Computed values

transition-state theory on r²SCAN+rVV10 gives one He atom in amorphous Ta2O5 (at one cell's bottleneck, in a ring of 7 Ta and 7 O atoms, centred 1.73 Å from the nearest atom of the undisturbed glass, closest contact He to O 2.09 Å) (remark: not checked against measurements; a learned potential made the glass; uncertain by an order of magnitude or more; a real film may be far more permeable) a log10 of the permeability in mol/(m s Pa) (that cell's, dilute gas, 25 °C) of -27.7, a log10 of the permeability in mol/(m s Pa) (that cell's, dilute gas, 200 °C) of -22.4 and a log10 of the permeability in mol/(m s Pa) (that cell's, dilute gas, 400 °C) of -19.7. r²SCAN+rVV10 predicts that MeSO3H adsorbed on Mo(110), with half a layer of O in threefold hollows (2×1) (intact molecule, surface coverage 0.89 nm^-2) (remark: not checked against measurements; at best metastable, as a reacted form is lower in r2SCAN+rVV10) has an adsorption energy (negative if bound) of -1.27 eV. r²SCAN+rVV10 predicts that the etch step (*Ge)2(*GeH)GeF + H2O(g) → (*Ge)2GeF(OH) + *GeH2 (H2O breaking the Ge-Ge dimer bond) on Ge(100)-(2×1), with one H on each dimer atom (1.28 nm² cell) has a change in the cell's outward dipole (at the transition state, from the surface before the step) of 0.47 e Å, a Hirshfeld charge of the reacting O atom (at the transition state) of -0.17 e, a Hirshfeld charge of the reacting H atom (at the transition state) of 0.12 e and a change in the cell's outward dipole (with the products adsorbed, from the surface before the step) of 0.19 e Å. DFT (r2SCAN) gives the O–vacancy complex in hexagonal zirconium (Zr) (P63/mmc) (oxygen uptake from gaseous O2 at a site bordered by 5 Zr, counting the cost of creating the vacancy) (remark: not checked against measurements; a site further from the vacancy may bind it more) a solution energy (without zero-point energy) of -3.73 eV and a solution energy (with zero-point energy) of -3.71 eV. r²SCAN+rVV10 predicts that the band of the skeletal bend at N bonded to two C, Hf and Si (mixed with the skeletal bend at Si bonded to N and three Si; Hf-N stretch of N bonded to two C, Hf and Si; one mode per cell) at the reacting site after the step Hf(NEtMe)4 → Hf(NEtMe)3* + NEtMe* on bare Si(100), with buckled dimers (p(2×2)) (1.2 nm² cell) (remark: the product may have lower forms) has a share of the named motion in the band of 28 %. r²SCAN+rVV10 gives polar orthorhombic (Pca21) Hf0.5Zr0.5O2 with Ca on 3.12% of the cation sites and compensating vacancies on 1.56% of the O sites ((111) film at 0% biaxial strain, one quasi-random Zr16Hf15CaO63 cell) (remark: not checked against measurements) a mean static permittivity (at fixed strain) of 23.1, a static permittivity normal to the film (at fixed strain) of 23.4, a mean optical permittivity of 4.83, a static permittivity along the long axis a (at fixed strain) of 20.0, a static permittivity along b (at fixed strain) of 24.4 and a static permittivity along the polar axis c (at fixed strain) of 24.8. r²SCAN+rVV10 gives a shorted PbTiO3-based FeCAP (P4mm phase, (001) orientation) with Pt(001) electrodes (25 cation planes thick, ending in TiO2, fcc Pt strained to fit the film, abrupt single-domain model, planes counted from the interface that the polarization points away from) (remark: not checked against measurements) a density of states at the Fermi level in cation plane 19 of 4.2e-05 per eV per cation, a density of states at the Fermi level in cation plane 20 of 1.3e-05 per eV per cation, a density of states at the Fermi level in cation plane 21 of 0.00084 per eV per cation, a density of states at the Fermi level in cation plane 22 of 0.00073 per eV per cation, a density of states at the Fermi level in cation plane 23 of 0.024 per eV per cation and a density of states at the Fermi level in cation plane 24 of 0.044 per eV per cation. HSE06 on r²SCAN geometries gives a Zn atom (neighbours O at 1.92, 2.00, 2.02 and 2.04 Å; nearest metal Zn at 2.74 Å; 2.19 Å from the defect) at an O vacancy (charge +1; the missing O was bonded to 1 Ga and 3 Zn; nearest metals Zn at 1.6 Å, Zn at 1.9 Å, Zn at 2.2 Å, Ga at 3.2 Å and Zn at 3.2 Å) in amorphous Ga-Zn mixed oxide with a molar Ga-to-Zn ratio of 1:2 (remark: not checked against measurements; a learned potential made the glass; the isotropic part lacks core polarization; this form is never the stable one in HSE06) an isotropic ⁶⁷Zn hyperfine coupling of 22.4 MHz, a principal ⁶⁷Zn hyperfine value (smallest in size) of 18.2 MHz, a principal ⁶⁷Zn hyperfine value (middle in size) of 20.5 MHz and a principal ⁶⁷Zn hyperfine value (largest in size) of 28.5 MHz. HSE06 on r²SCAN geometries gives an O atom (bonded to 3 In and 1 Ga; to 2 In and 1 Ga without the defect; 2.75 Å from the defect) at interstitial H (charge -1; as H on metal; nearest metals In at 1.7 Å, Ga at 2.3 Å, In at 3.0 Å, Ga at 3.2 Å and Ga at 3.2 Å) in amorphous In-Ga oxide (In:Ga = 3:1) (remark: such values missed their lab check; a learned potential made the glass; the structure isn't a minimum in HSE06; usually not the lowest form at this charge; includes a lasting rearrangement of the glass) a quadrupole coupling C_Q of ¹⁷O of -3.23 MHz. RPBE//r²SCAN+rVV10 gives the etch step NF3(g) → 3 F (each on 1 Si) + N (on 1 N), with the surface's Si-N parted (NF3 breaking its N-F bond) on adsorbate-free β-Si3N4(0001) (in-plane cell area of 1.50 nm²) (remark: not checked against measurements; the surface is metastable, as it has a lower form) an adsorption energy before reaction (negative if bound) of 0.13 eV and a reaction energy (from the separated reactants to the product) of -11.79 eV. rev-vdW-DF2 gives Pt(CH2CHCH) adsorbed on Si-terminated PtSi(011) (axes b < a < c) a shortest bond from adsorbate Pt to surface Si of 2.43 Å, a shortest bond from adsorbate Pt to surface Pt of 2.85 Å, a shortest bond from adsorbate C to surface Si of 1.89 Å, a longest Pt-C bond length within the adsorbate of 2.26 Å, a longest C-H bond length within the adsorbate of 1.11 Å and a longest C-C bond length within the adsorbate of 1.53 Å. r²SCAN+rVV10 gives freestanding 1T-ZrSe2 monolayer with one O adatom (remark: the same atoms are lower as another defect; a lower state was found; not checked against measurements) a formation energy when neutral (from O2 gas) of 1.06 eV. r²SCAN ΔSCF on r²SCAN+rVV10 geometries gives a surface Ru atom (bonded to 9 Ru, and to S of the adsorbate; 1.2 Å below the adsorbate-free surface's top heavy atom) beside intact adsorbed HexSH on 0.25 ML O(hcp)/Ru(0001)-(2×2) (coverage = 0.99/nm2) (remark: its lab check passed, but had no case like this) a core-level Ru 3d5/2 binding energy (from the Fermi level, calibrated to one measured line) of 279.66 eV, a core-level Ru 3d5/2 binding-energy shift (relative to the substrate's own line) of -0.34 eV, an initial-state part of the Ru 3d5/2 shift (relative to the substrate's own line) of -0.35 eV and a final-state (screening) part of the Ru 3d5/2 shift (relative to the substrate's own line) of 0.01 eV. ωB97M-V//ωB97X-D3(BJ) predicts that F atom elimination from SiF(NCO) upon gas-phase electron capture to leave the Si(NCO)⁻ anion (remark: not checked against measurements) has a thermochemical threshold energy at 0 K of 5.24 eV. hybrid DFT (HSE06) gives B on Si's site in alpha-quartz SiO2 (P3221) (charge 0, spin 1/2, about C1 symmetry, nucleus: Si with 4 O at 1.60 to 1.66 Å, 1.66 Å from the atom with the most spin) a net spin on the atom (in its Voronoi cell) of -0.002 electrons, a net s spin on the atom (in its PAW sphere) of -0.005 electrons, a net p spin on the atom (in its PAW sphere) of -0.009 electrons and a net d spin on the atom (in its PAW sphere) of 0.004 electrons. rev-vdW-DF2 predicts that CH3CHNCH3 on Cu(111) (remark: this method missed its lab check) has an adsorption energy (negative if bound) of -0.72 eV and a formation energy (against CH4(g), NH3(g) and H2(g)) of 2.74 eV.